DFT-PBEsol predicts that CrPd2 in P2_1/m, monoclinic ((001) plane strained biaxially by -2.4%) has an a-axis length of 3.670 angstrom, a lattice parameter b of 3.813 angstrom, a unit-cell parameter c of 6.172 angstrom, a ρ of 10.66 g cm⁻³, a ⟨d_NN⟩ of 2.643 angstrom and a distance from palladium to the closest atom in its first coordination shell of 2.639 angstrom. DFT-HSE06 gives AgAlGeO4 in I-4, tetragonal (I-4 ordering, 100% unlike pairs) an a-axis length of 5.076 angstrom, a unit-cell parameter c of 7.882 angstrom, a ρ of 4.440 g cm⁻³ and a ⟨d_NN⟩ of 1.842 angstrom. DFT-PBEsol predicts that SrCu in P6_3/mmc, hexagonal has an a-axis length of 4.251 angstrom, a unit-cell parameter c of 15.22 angstrom, a ρ of 4.217 g cm⁻³ and a ⟨d_NN⟩ of 2.799 angstrom. DFT-HSE06 predicts that SrB2PbO6 in R-3 (+3% biaxial strain in the (0001) plane) has an a-axis length of 5.174 angstrom, a unit-cell parameter c of 16.69 angstrom, a ρ of 5.310 g cm⁻³, a ⟨d_NN⟩ of 1.582 angstrom, a distance from oxygen to the closest atom in its first coordination shell of 1.383 angstrom and a longest center-to-vertex distance in the O coordination polyhedron of 1.383 angstrom. DFT-r2SCAN gives Mg2InSbO6 in R3, rhombohedral an a-axis length of 5.245 angstrom, a unit-cell parameter c of 14.09 angstrom, a ρ of 5.655 g cm⁻³ and a ⟨d_NN⟩ of 2.014 angstrom. In the lab, Mg2InSbO6 (rhombohedral Mg3TeO6 type, R-3) shows a density of 5.43 g/cm³ (X-ray density). rVV10 gives C5H5BrNO4Re in P-1, triclinic an a-axis length of 8.235 angstrom, a lattice parameter b of 10.43 angstrom, a unit-cell parameter c of 10.86 angstrom, a ρ of 3.259 g cm⁻³, a ⟨d_NN⟩ of 1.344 angstrom and a distance from bromine to the closest atom in its first coordination shell of 1.904 angstrom. DFT-r2SCAN predicts that Ge7Se6Te in C2/m, monoclinic has an a-axis length of 17.51 angstrom, a lattice parameter b of 4.012 angstrom, a unit-cell parameter c of 9.810 angstrom, a ρ of 5.769 g cm⁻³, a ⟨d_NN⟩ of 2.772 angstrom and a β (conventional cell) of 112.0 deg. r2SCAN+D3(BJ) gives C2I4O2Pt2 in C2/c, monoclinic ((001) plane strained biaxially by -1.5%) an a-axis length of 10.51 angstrom, a lattice parameter b of 8.836 angstrom, a unit-cell parameter c of 13.19 angstrom, a ρ of 5.549 g cm⁻³, a ⟨d_NN⟩ of 1.879 angstrom and a distance from platinum to the closest atom in its first coordination shell of 1.845 angstrom. r2SCAN+D3(BJ) gives TiPtS2Se2 in P-3m1, trigonal an a-axis length of 3.561 angstrom, a unit-cell parameter c of 22.19 angstrom, a ρ of 6.337 g cm⁻³ and a ⟨d_NN⟩ of 2.452 angstrom. DFT-HSE06 gives Mg2Zn3S2Te3 in R3m (-3% uniaxial strain along [1-100]) an a-axis length of 4.133 angstrom, a unit-cell parameter c of 52.32 angstrom, a ρ of 4.361 g cm⁻³, a ⟨d_NN⟩ of 2.488 angstrom, a distance from sulfur to the closest atom in its first coordination shell of 2.343 angstrom and a longest center-to-vertex distance in the S coordination polyhedron of 2.513 angstrom. r2SCAN+rVV10 gives AlB5N3Sb3 in Amm2, orthorhombic (remark: doubtful: two programs disagree under rev-vdW-DF2) an a-axis length of 6.173 angstrom. DFT-PBEsol predicts that RuFe3Al4 in P4/mmm, tetragonal has an a-axis length of 2.891 angstrom, a unit-cell parameter c of 11.47 angstrom, a ρ of 6.523 g cm⁻³ and a ⟨d_NN⟩ of 2.486 angstrom. HSE06+D3 gives PbH3Br in Cmc2_1, orthorhombic an a-axis length of 7.827 angstrom, a lattice parameter b of 5.902 angstrom, a unit-cell parameter c of 8.795 angstrom, a ρ of 4.743 g cm⁻³, a ⟨d_NN⟩ of 1.953 angstrom and a distance from bromine to the closest atom in its first coordination shell of 2.842 angstrom. DFT-r2SCAN predicts that PdPt5 in C2/m, monoclinic (ε_[010] = -0.75%, uniaxial) has an a-axis length of 12.17 angstrom, a lattice parameter b of 2.759 angstrom, a unit-cell parameter c of 5.584 angstrom, a ρ of 19.67 g cm⁻³, a ⟨d_NN⟩ of 2.759 angstrom and a distance from platinum to the closest atom in its first coordination shell of 2.759 angstrom. DFT-r2SCAN gives AuCuO2 in R-3m, rhombohedral an a-axis length of 3.492 angstrom, a unit-cell parameter c of 16.13 angstrom, a ρ of 8.554 g cm⁻³ and a ⟨d_NN⟩ of 1.891 angstrom. rVV10 gives CF2OS in P2_1/c, monoclinic (remark: doubtful) an a-axis length of 5.717 angstrom and a unit-cell parameter c of 6.478 angstrom.